{"compound": "Al3Np", "space_group": "Pm-3m", "system": "+3% uniaxial strain along [110]", "method": "SevenNet-0 (machine-learned potential)", "remark": "not the ground state", "lowest optical phonon at the zone centre (negative if imaginary) [cm⁻¹]": 86.09}
{"compound": "Sn3SeTe2", "space_group": "P-3m1", "system": "-1% uniaxial strain along [0001]", "method": "AM05", "lowest optical phonon at the zone centre (negative if imaginary) [cm⁻¹]": 19.27}
{"compound": "Ga7P2N4Sb", "space_group": "R3m", "method": "PET-OMAD-S (machine-learned potential)", "lowest optical phonon at the zone centre (negative if imaginary) [cm⁻¹]": 20.58}
{"compound": "C5H6O2", "space_group": "P21/c", "system": "at 1.5 GPa", "method": "HSE06+D3(BJ)", "lowest optical phonon at the zone centre (negative if imaginary) [cm⁻¹]": 42.69}
{"compound": "Hf8NiCu3", "space_group": "P4/mmm", "method": "PET-OMat-S (machine-learned potential)", "lowest optical phonon at the zone centre (negative if imaginary) [cm⁻¹]": 32.68}
{"compound": "Ta2CrSi2C5", "space_group": "P3m1", "method": "PET-OMat-S (machine-learned potential)", "lowest optical phonon at the zone centre (negative if imaginary) [cm⁻¹]": 25.35}
{"compound": "NiPt2Rh3Fe2", "space_group": "Pmm2", "method": "MACE-MPA-0 (machine-learned potential)", "lowest optical phonon at the zone centre (negative if imaginary) [cm⁻¹]": 75.80}
{"compound": "CdGe2", "space_group": "R-3m", "method": "PET-OMat-S (machine-learned potential)", "lowest optical phonon at the zone centre (negative if imaginary) [cm⁻¹]": 45.44}
{"compound": "Bi8AuAg", "space_group": "C222", "method": "MACE-MPA-0 (machine-learned potential)", "lowest optical phonon at the zone centre (negative if imaginary) [cm⁻¹]": 15.01}
{"compound": "NiCo2RuSi2", "space_group": "P3m1", "method": "LDA", "lowest optical phonon at the zone centre (negative if imaginary) [cm⁻¹]": 154.5}
{"compound": "Fe5Al4Ge", "space_group": "P4/mmm", "method": "MACE-MPA-0 (machine-learned potential)", "lowest optical phonon at the zone centre (negative if imaginary) [cm⁻¹]": 99.39}
{"compound": "ordered In0.2Al0.8P0.4As0.6", "space_group": "I-4m2", "method": "HSE06", "lowest optical phonon at the zone centre (negative if imaginary) [cm⁻¹]": 58.96}